Calculated properties

Task: estimate the DFT (r2SCAN) result for NASICON-type KHf2P3O12.
Answer: splitting of the top two valence bands 0.01 eV

Q: What does DFT (r2SCAN) give for Na2HgC2O6 in R-3?
A: The Pugh ratio (K/G) is 4.14, the longitudinal sound velocity v_L is 4.24 km/s, the speed of sound (transverse waves) is 1.81 km/s, the average speed of sound is 2.05 km/s, the Debye temperature (Θ_D) is 268 K and the κ_L,min is 0.84 W/m-K.

Q: What does DFT (r2SCAN) give for Rh2NiNb in P4/mmm?
A: The net magnetic moment μ is 0.2 μ_B/atom.

Task: estimate the r2SCAN+rVV10 result for C24H20I8N2 in P-1.
Answer: E above hull 180 meV atom⁻¹, energy of cohesion 4.69 eV per atom, mass per unit volume 2.91 g/cm^3 and SOC-corrected formation energy -0.004 eV per atom

Task: estimate the r2SCAN+rVV10 shifted to the HSE06 gap result for ZnYKSe3 in Cmcm.
Answer: refractive index n (λ → ∞) 2.32, electronic dielectric constant 5.38, n at 589 nm 2.45, zero-frequency electronic birefringence Δn(0) 0.112, birefringence (λ = 589 nm) 0.142 and constringence 13

Task: estimate the r2SCAN+rVV10 result for EuSr3N2I2 in P3m1.
Answer: main component V_zz of the EFG tensor at Eu 8.67 ×10²¹ V/m², η of the EFG at Eu 0.00, Eu quadrupolar coupling magnitude 189 MHz and highest-frequency Eu NQR line 56.8 MHz

Task: estimate the hybrid DFT (HSE06) result for PdFeLa2O6 in C2/m.
Answer: computed E_g (direct) 1.86 eV

Task: estimate the r2SCAN+U+rVV10 result for Mn3K2Cl8 in C2/m.
Answer: effective electron mass in the c direction 2.0 m0, electron effective mass along b 31 m0 and effective electron mass along a* 43 m0

Q: What does DFT (r2SCAN) give for InNbSb in Fddd?
A: The smallest niobium–niobium separation d_min is 2.83 Å, the nearest-neighbour Nb–Sb distance is 2.92 Å and the nearest-neighbour Nb–In distance is 2.93 Å.

Q: What does hybrid DFT (HSE06) give for PbCa2Rb3Br9 in P-3m1?
A: The computed E_g (direct) is 4.99 eV, the computed E_gap with SO coupling is 4.07 eV and the computed minimum vertical band gap in the presence of SOC is 4.21 eV.

Task: estimate the DFT (r2SCAN) result for In2Ag2MgSr in P-3m1.
Answer: elastic stiffness constant C11 103 GPa, elastic stiffness constant C12 48.4 GPa, elastic stiffness constant C13 23.2 GPa, elastic stiffness constant C33 66.8 GPa, elastic stiffness constant C44 18.3 GPa and elastic stiffness constant C14 5.4 GPa

Task: estimate the r2SCAN+U result for Np3NiK2O12 in P-1.
Answer: Bader partial charge averaged over K sites 0.92 e, Bader partial charge averaged over Ni sites 1.44 e, Bader partial charge averaged over Np sites 2.93 e and Bader partial charge averaged over O sites -1.01 e

Task: estimate the DFT (r2SCAN) result for HoPtAl in Pnma.
Answer: cell volume per atom 19 Å3/atom

Q: What does DFT (r2SCAN) give for Zr4RuBi2 in I4/mcm?
A: The N_4d(E_F) of Zr in states/(eV·Zr atom) is 1.06, the N_4d(E_F) of Ru in states/(eV·Ru atom) is 0.77, the N_6s(E_F) of Bi in states/(eV·Bi atom) is 0.006 and the N_6p(E_F) of Bi in states/(eV·Bi atom) is 0.089.

Q: What does DFT (r2SCAN) give for Zn6La5Ca in Cmmm?
A: The modulus of rigidity (G) is 24.5 GPa, the modulus of elasticity in tension is 62.6 GPa, the Poisson's coefficient ν is 0.28, the mass per unit volume is 5.96 g/cm^3, the inverse volume compressibility is 46.8 GPa and the universal elastic anisotropy (A_U) is 0.57.

Task: estimate the DFT (r2SCAN) result for Na5MnS4 in Pmmn.
Answer: E above hull 53 meV atom⁻¹, energy of cohesion 3.21 eV per atom and mass per unit volume 2.04 g/cm^3

Q: What does DFT (r2SCAN) give for SrScZrPt2 in I-4m2?
A: The formation energy is -1.0 eV per atom.

Task: estimate the DFT (r2SCAN) result for Sr2Ni4SnSb3 in P-4m2.
Answer: interband part of Im ε(ω) at a photon energy of 3 eV 7.4 and interband part of Im ε(ω) at a photon energy of 5 eV 6.8

Q: What does DFT (r2SCAN) give for GaCu5Pt6 in Immm?
A: The nearest-neighbour Pt–Cu distance is 2.59 Å and the nearest-neighbour Pt–Ga distance is 2.61 Å.

Task: estimate the DFT (r2SCAN) result for CaTi2Al20 in Fd-3m.
Answer: ε′(633 nm) -19 and Im(ε) at 633 nm 34

Task: estimate the r2SCAN+U result for MnV(PO4)2 in P21/m.
Answer: elastic stiffness constant C11 125 GPa, elastic stiffness constant C12 2.8 GPa, elastic stiffness constant C13 55.7 GPa, elastic stiffness constant C22 105 GPa, elastic stiffness constant C23 -0.1 GPa and elastic stiffness constant C33 149 GPa

Task: estimate the r2SCAN shifted to the HSE06 gap result for Np3PN6 in Cmc21.
Answer: computed E_onset − E_g 0.16 eV, photon energy hν at the 10 per micron onset of direct absorption 1.53 eV, α at 589 nm (direct transitions only) 39 per μm and theoretical maximum power conversion efficiency of a 0.5 μm thick solar cell from direct absorption 27.7 %

Q: What does r2SCAN+rVV10 give for Zn2PbRb2Se4 in C2/m?
A: The Bader partial charge averaged over Rb sites is 0.80 e, the Bader partial charge averaged over Pb sites is 0.95 e, the Bader partial charge averaged over Zn sites is 0.78 e and the Bader partial charge averaged over Se sites is -1.03 e.

Q: What does r2SCAN+rVV10 give for InGaSe3 in Cmc21?
A: The elastic stiffness constant C44 is 2.4 GPa, the elastic stiffness constant C55 is 26.1 GPa and the elastic stiffness constant C66 is 13.9 GPa.

Task: estimate the DFT (r2SCAN) result for SnVTa in Cmcm.
Answer: cell volume per atom 18 Å3/atom

Task: estimate the DFT (r2SCAN) result for PdNiSc2C in P4/mmm.
Answer: interband part of Im ε(ω) at a photon energy of 0.5 eV 43, interband part of Im ε(ω) at a photon energy of 0.75 eV 27, interband part of Im ε(ω) at a photon energy of 1 eV 31, interband part of Im ε(ω) at a photon energy of 1.25 eV 27, interband part of Im ε(ω) at a photon energy of 1.5 eV 19 and interband part of Im ε(ω) at a photon energy of 2 eV 15

Q: What does DFT (r2SCAN) give for SnCa in Cmcm?
A: The compression modulus is 42 GPa.

Task: estimate the r2SCAN+U result for VTl2F6 in C2/m.
Answer: effective density of states for holes at T = 300 K 4.4e+20 per cm³, ΔE to next VB (same spin) 1.36 eV and absolute VBM↑–VBM↓ separation 1.41 eV

Q: What does DFT (r2SCAN) give for V2Ni9Si in P4/mmm?
A: The net magnetic moment μ is 0.0 μ_B/atom.

Task: estimate the r2SCAN+rVV10 result for BaCaPb2Cl8 in Pmmm.
Answer: m*_h,b 1.3 m0, m*_h,a 1.6 m0 and m_h* along c 1.8 m0

Q: What does DFT (r2SCAN) give for IrB in Cmcm?
A: The main component V_zz of the EFG tensor at B is 0.36 ×10²¹ V/m², the η of the EFG at B is 0.83, the B quadrupolar coupling magnitude is 0.349 MHz and the highest-frequency B NQR line is 0.194 MHz.

Q: What does DFT (r2SCAN) give for Na3Yb2B3O9 in Amm2?
A: The cell volume per atom is 11 Å3/atom.